Calculations on the (001) surface of V3Mo (space group Cmcm) (4.3 Å slab) with DFT (LDA) yield a workfunction of 5.10 eV. With optPBE-vdW, we obtain for the (110) surface of V3C (space group Cmcm) (8.4 Å slab) a workfunction of 3.97 eV. With DFT (r2SCAN), we obtain for Pb substituting for In (site 1 of 3) in Rh4NiIn5 (space group P4/mmm) (1 in 20) a density of states within about 0.4 eV of the Fermi energy of 0.438 states/eV per atom. Calculations on the (100) surface of Y4ZnGa3 (space group Imm2) (4.0 Å slab) with BEEF-vdW yield a workfunction of 2.99 eV. With DFT (r2SCAN), we obtain for CaSnSeO6 (space group P312) a harmonic mean of the directional hole effective masses of 3.929 m0. With hybrid DFT (HSE06), we obtain for the (110) surface of Zr2NbAu (space group P4/mmm) (9.7 Å slab) a workfunction of 4.08 eV. Calculations on the (001) surface of Nb4GeSe8 (space group F-43m) (15.6 Å film) with HSE12 yield a computed energy gap of 0.00 eV. With r2SCAN+SOC, we obtain for a neutral Au antisite on the Cu site (Au_Cu) in AuCu2Zn (space group P4/mmm) (32-atom host supercell) a density of states within about 0.4 eV of the Fermi energy of 0.294 states/eV per atom. With hybrid DFT (HSE06), we obtain for Ge substituting for Mn in CuMn2S4 (space group I41/amd) (1 in 8) (remark: doubtful: the cells may differ in a second way, such as a distortion that only some of them made, so their differences needn't come from the stated change) a ΔE_sub of 0.96 eV. With hybrid DFT (HSE06), we obtain for the (010) surface of Pd5Zn6 (space group C2/m) (12.8 Å slab) (remark: doubtful: it includes the strain energy of another functional's geometry) a surface energy γ of 1.07 J/m2. With DFT (r2SCAN), we obtain for a neutral missing Al atom (v_Al) (next to 1 As and 3 P) in Al8P6AsSb (space group Amm2) (32-atom supercell, referenced to the pure elements) an E_form of 4.97 eV. Calculations on Cd substituting for Ir in K2NaIrH6 (space group Fm-3m) (1 in 4) with DFT (r2SCAN) yield a computed maximum gap around the Fermi energy of 2.262 eV and a computed ε(lowest unoccupied) − ε(highest occupied) of 0.000 eV.